crystal	symmetry	case	experimental value	functional	remark	result
BaCuZnAl	R3m	neutral H<sub>i</sub>, periodic cell with 32 atoms	-	r²SCAN	-	density of states N(E) averaged over approximately E<sub>F</sub> ± 0.4 eV 0.458 states/eV per atom
B20 cobalt monosilicide	-	Cd<sub>Si</sub>, 1-in-16 replacement	-	AM05	doubtful: it includes the strain energy of another functional's geometry	substitutional energy 3.48 eV
Co<sub>2</sub>Pt<sub>3</sub>Ni<sub>4</sub>	C2/m	-	-	GGA-PBEsol	-	longitudinal acoustic velocity (polycrystalline average) 5.216 km s⁻¹; aggregate shear-wave velocity V<sub>S</sub> 2.741 km s⁻¹; Debye temperature (elastic) 397.5 K
Fe<sub>5</sub>Ni<sub>7</sub>	Cmmm	-	-	HSE	doubtful: it includes the strain energy of another functional's geometry	heat of formation -0.07 eV/atom
ordered CdSe<sub>0.4</sub>Te<sub>0.6</sub>	Cm	P<sub>Se</sub>, 1-in-6 replacement	undoped CdSe0.4Te0.6 (alloy): band gap 1.32 eV (minimum of gap versus composition)	HSE	doubtful: the k-mesh, or the interpolation on it, may be too coarse	calculated maximum gap around the Fermi energy 1.288 eV
Mg<sub>3</sub>Y<sub>4</sub>Ru<sub>2</sub>	P2/m	(110) surface plane, film thickness 6.8 Å	-	SG4	-	work function φ 2.91 eV
NbPt<sub>2</sub>	Immm	Ni<sub>Pt</sub>, 1-in-18 replacement	-	r²SCAN	-	cell parameter a 2.801 Å; b-axis lattice constant 3.958 Å; cell parameter along the c axis 8.488 Å; mean dopant–neighbour distance over the 12 closest atoms 2.778 Å; change in average atomic volume -0.870 %
Ta<sub>2</sub>NbVN<sub>4</sub>	P-6m2	(11-20) surface plane, film thickness 7.2 Å	-	GGA-PBEsol	-	net spin moment 0.05 Bohr magnetons per atom
Mg<sub>2</sub>Cd<sub>3</sub>S<sub>3</sub>Te<sub>2</sub>	R3m	(11-20) surface plane, film thickness 4.3 Å	-	HSE	-	calculated E<sub>g</sub> 3.33 eV
InAl3P2Sb2	Cmm2	neutral Sb-on-In antisite, 32-atom cell	-	DD-r2SCANH	-	calculated maximum gap around the Fermi energy 0.740 eV; calculated energy gap between occupied and unoccupied states 0.740 eV
FeNiTe	P-3m1	-	-	LDA	-	μ<sub>orb</sub> of the most magnetic element 0.050 μB; Poisson's ratio (Voigt–Reuss–Hill average) 0.337
Hf<sub>4</sub>MoC<sub>5</sub>	R-3m	neutral C<sub>i</sub>, 30-atom cell, μ<sub>i</sub> = μ<sub>i</sub>(pure element)	-	GGA-PBEsol	-	formation enthalpy 4.02 eV
Sn<sub>2</sub>PtSe<sub>6</sub>	P-31m	Sb<sub>Se</sub>, 1-in-18 replacement	-	HSE	-	calculated maximum gap around the Fermi energy 0.577 eV; calculated energy gap between occupied and unoccupied states 0.000 eV
CrIr2	P-62m	neutral Ir-on-Cr antisite (site 2 of 2), 27-atom cell	-	HSE	-	density of states N(E) averaged over approximately E<sub>F</sub> ± 0.4 eV 0.683 states/eV per atom
RuPt	R-3m	Ag<sub>Ru</sub>, 1-in-16 replacement	-	GGA-PBEsol	-	cell parameter a 2.724 Å; cell parameter along the c axis 13.30 Å; mean dopant–neighbour distance over the 12 closest atoms 2.774 Å; change in average atomic volume 0.661 %
Ba<sub>2</sub>AgCu	P2<sub>1</sub>/m	(010) surface plane, film thickness 4.6 Å	-	HSE	-	ionization potential 2.48 eV